Simulation summary

bare Mo(110), reaction C5H5* + H* → CpH (ligand's removal by adsorbed hydrogen; following CpH → C5H5* + H*), 1.12 nm² cell by r2SCAN+rVV10 (remark: not checked against measurements) -> activation energy Ea 1.00 eV, barrier for the back reaction of the adsorbed products 0.20 eV, overall activation energy, largest rise from any state to a later one, with desorption included 3.57 eV
2×1-reconstructed clean Si(001), reaction SiH2Cl2(g) → SiHCl2* + H* (dissociative adsorption; SiHCl2 goes to the Sn atom and H to the Si atom) at the two atoms of one dimer (bare Si and bare Sn), lateral cell area of 2.36 nm² by r2SCAN+rVV10 (remark: the saddle covers only part of the step) -> ZPE contribution to the surface reaction barrier Ea, referenced to the adsorbed reactant -0.05 eV, ZPE(TS) − ZPE(separated reactants) -0.03 eV
rock-salt Al0.83Sc0.17N doped with 4.17 at.% La (cation basis), fully relaxed, single Al38Sc8La2N48 SQS by DFT (LDA) (remark: not checked against measurements) -> unit-cell dimension a 4.176 Å
parallel bilayer of HfSe2 on ZrSe2 midway between AbC AbC and AbC BcA stacking, stacking listed bottom to top, anions in uppercase, layers strained to a common in-plane lattice constant by rev-vdW-DF2 (remark: not checked against measurements; sensitive to the choice of valence shells) -> relative energy with respect to AbC AbC stacking 33.54 meV per unit cell, vdW gap d_vdW (atomic plane to atomic plane) 3.174 Å
RhCl(PF3)(a) → RhCl(a) + PF3(a) on the rhodium (211) surface by harmonic transition-state theory on r2SCAN+rVV10//rev-vdW-DF2 (remark: the same calculation in rev-vdW-DF2 missed its lab check on barriers; the slab's lower magnetic state isn't used) -> log10 of the forward rate constant in s⁻¹ at 200 °C 10.5, log10 of the forward rate constant in s⁻¹ at 300 °C 10.8, log10 of the forward rate constant in s⁻¹ at 400 °C 11.0, log10 of the reverse rate constant in s⁻¹ at 300 °C, per site at unit coverages 8.8
C solute at the Σ7(21-30)[0001] STGB in hcp Ru, lowest-energy site, one solute atom per 0.61 nm² by DFT (r2SCAN) -> shortest C–Ru interatomic distance involving the solute 1.98 Å, Bader charge of the C solute -0.79 e, Voronoi atomic volume of segregated C 10.0 Å3
Ti2N (space group P42/mnm), point defect Al_Ti by PBEsol on r2SCAN geometries (remark: not checked against measurements) -> solution energy of Al relative to bulk Al and bulk Ti 1.89 eV
Ga on Hf's site near the interface of amorphous HfO2 on amorphous InGaZn4O7, 3.8 Å into the amorphous HfO2 from interface 1, at a site bonded to 7 O by hybrid DFT (HSE06) (remark: one site in one model; includes a wider rearrangement of the stack; not converged with the cell's size; its depth differs with its charge; this method missed its lab check) -> effective correlation energy U (negative for negative-U behavior), charge state 0 -0.85 eV
amorphous phase of In-Ga-Zn-O with 5:1:3 cation stoichiometry, Zn atom (bonded to 4 O at 1.87 to 2.00 Å), defect-free quenched configuration #2 by HSE06 on r2SCAN geometries (remark: such values missed their lab check; a learned potential made the glass) -> nuclear quadrupole coupling constant C_Q of ⁶⁷Zn -23.0 MHz
α-cristobalite SiO2(101) slab carrying 4.9 NH2 per nm² of surface, surface N atom (bonded to H and Si, and to Hf of the adsorbate; 0.4 Å below the adsorbate-free surface's top heavy atom) beside the adsorbed product of the step N-H* + HfCl4 → N-HfCl3* + HCl, surface concentration Γ = 0.61 nm⁻² by r2SCAN on r2SCAN+rVV10 geometries (remark: one of several forms of this termination; the surface is metastable, as it has a lower form; the product may have lower forms) -> Q_Bader of N (ground state) -1.76 e, Bader charge on core-ionised N, counting the hole's positive charge -1.43 e
bixbyite In2O3 (space group Ia-3), vacancy of In next to a vacancy of O, charge 0, spin 1/2, on the In site with 6 O at a mean 2.19 Å, about C1 symmetry by hybrid DFT (HSE06) (remark: this charge is never the stable one) -> total net spin on indium atoms -0.02 electrons, total net spin on oxygen atoms 1.02 electrons
unsupported (100) nanosheet comprising 6 cationic layers of orthorhombic Pca21-HfO2, polar along c, peroxide formed by adding 1 O to each face of the 25 Å² cell by r2SCAN+rVV10 (remark: not checked against measurements; the k-mesh can miss a band edge) -> IP (average of both sides) 7.43 eV, EA (average of both surfaces) 2.88 eV, calculated band gap (counting any surface states) 4.56 eV